Simulation summary

At the EAM (force field) level, Ta3W2Mo2 [#2] shows a lowest zone-centre optic mode frequency (negative when imaginary) of 86.98 1/cm.

According to PET-OMat-S (machine-learned potential), Ca3Ag3AsSb2 [#189] has a lowest zone-centre optic mode frequency (negative when imaginary) of 51.99 1/cm.

At the EAM (force field) level, TaAl6 [#139] (remark: doubtful: it relaxed to a cell whose proportions differ from the given one's by over 8%) shows a lowest zone-centre optic mode frequency (negative when imaginary) of 42.23 1/cm.

At the MACE-MPA-0 (machine-learned potential) level, Ru2ZnO6 [#136] shows a lowest zone-centre optic mode frequency (negative when imaginary) of 90.70 1/cm.

According to PET-MAD-S 1.6+D3(BJ) (machine-learned potential), InGaSeTe [#186] has a lowest zone-centre optic mode frequency (negative when imaginary) of 17.76 1/cm.

According to PET-OMAD-S (machine-learned potential), Ti2In2N [R-3m] has a lowest zone-centre optic mode frequency (negative when imaginary) of 81.72 1/cm.

According to PET-MAD-S 1.6 (machine-learned potential), In3Al2PSb4 [R3m] has a lowest zone-centre optic mode frequency (negative when imaginary) of 26.80 1/cm.

At the DFT-r2SCAN level, Pt4Ni4Ga [#139] (remark: doubtful) shows a lowest zone-centre optic mode frequency (negative when imaginary) of 94.55 1/cm.

At the rVV10 level, MgSn4ZnO6 [#8] shows a lowest zone-centre optic mode frequency (negative when imaginary) of 45.92 1/cm.

According to PET-MAD-S 1.6 (machine-learned potential), Fr2Tl3I5 [#12] has a lowest zone-centre optic mode frequency (negative when imaginary) of 16.85 1/cm.

At the DFT-PBEsol level, In3P2As [P63mc] shows a lowest zone-centre optic mode frequency (negative when imaginary) of 31.59 1/cm.

At the PET-MAD-S 1.6 (machine-learned potential) level, Pd2AgSb [#225] shows a lowest zone-centre optic mode frequency (negative when imaginary) of 92.51 1/cm.

According to DFT-PBEsol, InAl2NP2 [#44] has a lowest zone-centre optic mode frequency (negative when imaginary) of 121.9 1/cm.

According to MACE-MPA-0 (machine-learned potential), HfZr3VN5 [#107] (remark: not the ground state) has a lowest zone-centre optic mode frequency (negative when imaginary) of 82.49 1/cm.

At the DFT-PBEsol level, Fe2PtNi [#139] shows a lowest zone-centre optic mode frequency (negative when imaginary) of 149.1 1/cm.

According to PET-MAD-S 1.6 (machine-learned potential), Ag3Cu7 [#123] has a lowest zone-centre optic mode frequency (negative when imaginary) of 52.74 1/cm.

At the PET-OMat-S (machine-learned potential) level, Sc2SeS [#160] shows a lowest zone-centre optic mode frequency (negative when imaginary) of 158.5 1/cm.

At the MACE-MPA-0 (machine-learned potential) level, Ta3W2Mo [#123] shows a lowest zone-centre optic mode frequency (negative when imaginary) of 70.63 1/cm.

According to PET-OMat-S (machine-learned potential), In4AlN3P2 [#160] has a lowest zone-centre optic mode frequency (negative when imaginary) of 39.91 1/cm.

According to DFT-PBEsol, Y2ScIn3Se6 [#12] has a lowest zone-centre optic mode frequency (negative when imaginary) of 38.40 1/cm.

At the DFT-PBEsol level, Ta7Mo [#166] shows a lowest zone-centre optic mode frequency (negative when imaginary) of 77.80 1/cm.

According to DFT-PBEsol, MgScPd4Ga2 [R-3m] has a lowest zone-centre optic mode frequency (negative when imaginary) of 48.77 1/cm.

According to PET-OMat-S (machine-learned potential), MgPb3S2Se2 [#166] has a lowest zone-centre optic mode frequency (negative when imaginary) of 40.04 1/cm.

At the MACE-MPA-0 (machine-learned potential) level, LaYCrN4 [#11] shows a lowest zone-centre optic mode frequency (negative when imaginary) of 35.73 1/cm.

According to PET-OMAD-S (machine-learned potential), Ti2TaMo3 [P4mm] has a lowest zone-centre optic mode frequency (negative when imaginary) of 65.80 1/cm.

At the rVV10 level, HfSn2S3Se3 [R3] shows a lowest zone-centre optic mode frequency (negative when imaginary) of 53.84 1/cm.

At the rVV10 level, Hf4ZrS4Se6 [#8] shows a lowest zone-centre optic mode frequency (negative when imaginary) of 40.10 1/cm.

At the vdW-DF-C09 level, ScInSnF6 [#143] shows a lowest zone-centre optic mode frequency (negative when imaginary) of 69.71 1/cm.

According to PET-MAD-S 1.6+D3(BJ) (machine-learned potential), LiBi3O4At2 [#38] has a lowest zone-centre optic mode frequency (negative when imaginary) of 49.58 1/cm.

At the SevenNet-0 (machine-learned potential) level, Ta3Zn2N [#213] shows a lowest zone-centre optic mode frequency (negative when imaginary) of 73.89 1/cm.

At the SevenNet-0 (machine-learned potential) level, NiV2O6 (nickel metavanadate) [#38] shows a lowest zone-centre optic mode frequency (negative when imaginary) of 61.94 1/cm.

According to PET-OMat-S (machine-learned potential), SnBiSe3 [P21/m] has a lowest zone-centre optic mode frequency (negative when imaginary) of 38.54 1/cm.